Q: What does DFT (r2SCAN) give for orthorhombic Ca2 Mg5 Pt3 (#36)?
A: The states at the Fermi level per eV per atom of its element (Ca 3d) is 0.43 and the states at the Fermi level per eV per atom of its element (Pt 5d) is 0.14.

Q: What does r2SCAN+rVV10 give for rhombohedral C15H24CrN3 (#146)?
A: The mean Bader charge (N) is -1.09 e, the mean Bader charge (H) is 0.06 e, the mean Bader charge (Cr) is 1.66 e and the mean Bader charge (C) is 0.01 e.

Task: estimate the DFT (r2SCAN) result for orthorhombic Al3 Hf2 (#43).
Answer: nearest neighbours (Al–Al) 2.63 Å and nearest neighbours (Hf–Al) 2.83 Å

Q: What does DFT (r2SCAN) give for orthorhombic gadolinium orthoaluminate (#74)?
A: The mean Bader basin volume (Gd) is 13.6 Å³, the mean Bader basin volume (Al) is 3.0 Å³ and the mean Bader basin volume (O) is 11.6 Å³.

Task: estimate the DFT (r2SCAN) result for AgTi3Se6 (R-3).
Answer: elastic constant (C15) 1.0 GPa

Q: What does DFT (r2SCAN) give for tetragonal Am1 Fr2 O4 (#139)?
A: The mean Bader basin volume (Fr) is 38.3 Å³, the mean Bader basin volume (Am) is 13.8 Å³ and the mean Bader basin volume (O) is 15.0 Å³.

Q: What does DFT (r2SCAN) give for tetragonal Au4 Ca2 Ga3 Ge1 (#115)?
A: The colour CIELAB (L*) is 86, the colour CIELAB (a*) is -1, the colour CIELAB (b*) is 7 and the colour CIELAB (C*) is 7.

Task: estimate the DFT (r2SCAN) result for monoclinic Mn1 Pt2 Zn6 (#12).
Answer: resistivity times mean free path along worst axis 16.8 ×10⁻¹⁶ Ω m² and spin polarisation of current 34 %

Q: What does DFT (r2SCAN) give for tetragonal Ag1 Cu1 Y2 (#123)?
A: The plasma frequency is 4.71 eV, the rms Fermi velocity is 5.86 ×10⁵ m/s, the resistivity times mean free path is 13.2 ×10⁻¹⁶ Ω m², the lowest plasma frequency is 4.48 eV, the highest plasma frequency is 4.82 eV and the resistivity times mean free path along best axis is 12.4 ×10⁻¹⁶ Ω m².

Q: What does r2SCAN+U give for cubic Ac2 Co1 Mg1 O6 (#225)?
A: The energy above hull is 0.0 meV/atom, the density is 8.78 g/cm³ and the formation energy with spin-orbit coupling is -2.877 eV/atom.

Q: What does DFT (r2SCAN) give for tetragonal Ag2 Ca1 Sr2 (#127)?
A: The width of hyperbolic range is 0.00 eV and the mean interband ε2 from 800 to 2500 nm is 39.

Task: estimate the DFT (r2SCAN) result for hexagonal Ca1 Si1 Zn1 (#194) (remark: metallic, and in good metals electrons carry most of the heat).
Answer: electronic thermal conductivity by Wiedemann Franz at 300 K 9.2 W/(m K), bulk over shear modulus 1.22, longitudinal sound speed 6.00 km/s, transverse sound speed 3.76 km/s, mean sound speed 4.14 km/s, Debye temperature 446 K and minimum lattice thermal conductivity 0.99 W/(m K)

Task: estimate the DFT (r2SCAN) result for triclinic Ba2 O18 Ru7 (#2).
Answer: electron density of states mass 9.6 m_e, effective density of conduction states at 300 K 7.5e+20 per cm³, distance to the next conduction band of its spin 0.00 eV, hole mass 12 m_e, hole density of states mass 10 m_e and effective density of valence states at 300 K 8.3e+20 per cm³

Q: What does DFT (r2SCAN) give for orthorhombic Al1 Pt6 Zn5 (#71)?
A: The volume is 14 Å³/atom.

Q: What does r2SCAN+U give for tetragonal Ba1 Mg30 Mn1 O32 (#123)?
A: The field gradient Vzz (Ba) is 0.47 ×10²¹ V/m², the field gradient's asymmetry (Ba) is 0.00, the quadrupole coupling size (Ba) is 2.69 MHz, the highest NQR line (Ba) is 1.34 MHz, the field gradient Vzz (Mn) is 2.02 ×10²¹ V/m² and the field gradient's asymmetry (Mn) is 0.00.

Task: estimate the r2SCAN+rVV10 result for monoclinic C9H3Cl2NO2S (#15).
Answer: mean Bader charge (C) 0.37 e, mean Bader charge (H) 0.15 e, mean Bader charge (O) -1.17 e, mean Bader charge (N) -1.32 e, mean Bader charge (S) 0.31 e and mean Bader charge (Cl) -0.21 e